Simulation summary

Q: What does GFN1-xTB (tight binding) give for AlCGe6Si6 (P1) (large pair separation)?
A: The defect pairing energy (negative when pairing is favourable) is -0.060 eV.

Task: estimate the vdW-DF2 result for Ir6Ti6YZr5 (Cm) (intermediate pair configuration) (remark: doubtful: it includes the strain energy of another functional's geometry).
Answer: defect pairing energy (negative when pairing is favourable) -0.024 eV

Task: estimate the GGA-PBEsol result for AlAs7Ga7Si (P1) (large pair separation) (remark: doubtful: the cells may differ in a second way, such as a distortion that only some of them made, so their differences needn't come from the stated change).
Answer: defect pairing energy (negative when pairing is favourable) 0.163 eV

Task: estimate the PET-MAD-S 1.6 (machine-learned potential) result for Al7GeTi8 (Imma) (large pair separation).
Answer: defect pairing energy (negative when pairing is favourable) 0.041 eV

Q: What does PET-OMAD-S (machine-learned potential) give for Mg4Sc4Sn4PN11 (P1) (middle pair)?
A: The defect pairing energy (negative when pairing is favourable) is -0.254 eV.

Q: What does rVV10 give for ClPd3Pt3S11 (P1) (large pair separation)?
A: The defect pairing energy (negative when pairing is favourable) is -0.020 eV.

Task: estimate the HSE result for Al11As4MgN8 (P3m1) (intermediate pair configuration) (remark: doubtful: it includes the strain energy of another functional's geometry).
Answer: defect pairing energy (negative when pairing is favourable) 0.843 eV

Task: estimate the r²SCAN result for Al7CdIn6Mg2Sr4 (Amm2) (intermediate pair configuration) (remark: doubtful).
Answer: defect pairing energy (negative when pairing is favourable) 0.119 eV

Task: estimate the PET-MAD-S 1.6 (machine-learned potential) result for Al5SiAs2Sb4 (Cm) (far pair).
Answer: defect pairing energy (negative when pairing is favourable) 0.262 eV

Q: What does r²SCAN+SOC give for Al4BaS6Se (P1) (large pair separation) (remark: doubtful: it includes the strain energy of another functional's geometry)?
A: The defect pairing energy (negative when pairing is favourable) is -0.023 eV.

Q: What does PET-OMat-S (machine-learned potential) give for AlHf2Ni5Pt8 (P1) (large pair separation) (remark: doubtful: the cells may differ in a second way, such as a distortion that only some of them made, so their differences needn't come from the stated change)?
A: The defect pairing energy (negative when pairing is favourable) is 1.205 eV.

Task: estimate the GGA-PBEsol result for C21Hf7Mo2Nb12W7 (P1) (near configuration) (remark: doubtful: the cells may differ in a second way, such as a distortion that only some of them made, so their differences needn't come from the stated change).
Answer: defect pairing energy (negative when pairing is favourable) 0.002 eV

Task: estimate the HSE result for AlAu2Fe7Zr2 (Cmm2) (near configuration) (remark: doubtful: it includes the strain energy of another functional's geometry).
Answer: defect pairing energy (negative when pairing is favourable) 0.184 eV

Q: What does r²SCAN+SOC give for Sc8S4AsSe7 (C2) (close pair) (remark: doubtful: it includes the strain energy of another functional's geometry)?
A: The defect pairing energy (negative when pairing is favourable) is -1.177 eV.

Task: estimate the r²SCAN result for Fe25Ir2 (Immm) (close pair) (remark: doubtful: it includes the strain energy of another functional's geometry).
Answer: defect pairing energy (negative when pairing is favourable) 0.110 eV

Task: estimate the r²SCAN result for CCu4Se7Sn2Zn2 (Cm) (large pair separation) (remark: doubtful).
Answer: defect pairing energy (negative when pairing is favourable) -0.097 eV